Task: estimate the PBEsol ΔSCF on r²SCAN+rVV10 geometries result for a surface Ti atom (bonded to 3 N, and to 2 F of the adsorbate; 1.0 Å above the adsorbate-free surface's top heavy atom) beside reacted F2 (split into 2 × F (on Ti)) on TiN(111) slab capped by a complete layer of NH in place of the next N plane (surface coverage 1.08 nm⁻²) (remark: its lab check passed, but had no case like this; an idealized termination; its calibration, in a metal, may not carry over; other products may be lower).
Answer: Ti 2p3/2 core-level binding energy (CLBE, Fermi-level reference, aligned to one measured peak) 456.06 eV

Q: What does PBEsol ΔSCF on r²SCAN+rVV10 geometries give for a surface Ti atom (bonded to 6 O; 1.5 Å below the adsorbate-free surface's top heavy atom) beside intact adsorbed SiCl4 on hydroxylated anatase TiO₂(001) at a terminal OH coverage of 4.7 nm⁻² (surface coverage 0.78 nm⁻²) (remark: its lab check passed, but had no case like this; the real surface's full reconstruction is left out; its calibration, in a metal, may not carry over; less sure, as electrons probably drifted into a level that the hole pulls down; less sure for a transition metal in a compound)?
A: The E_B(Ti 2p3/2) (adsorbate-free surface E_vac = 0, calibrated to one experimental line) is 462.90 eV.

Task: estimate the PBEsol ΔSCF on r²SCAN+rVV10 geometries result for a surface Ti atom (bonded to 7 Si, and to O and C of the adsorbate; level with the adsorbate-free surface's top heavy atom) beside reacted Mo(CO)6 (split into C6MoO5 (on Si and Ti) and O (on Si and Ti)) on bare C54-TiSi2(001) (coverage 0.64 per nm²) (remark: its lab check passed, but had no case like this; the thin slab distorts; the surface is metastable, as it has a lower form; its calibration, in a metal, may not carry over; other products may be lower).
Answer: Ti 2p3/2 core-level binding energy (CLBE, Fermi-level reference, aligned to one measured peak) 454.00 eV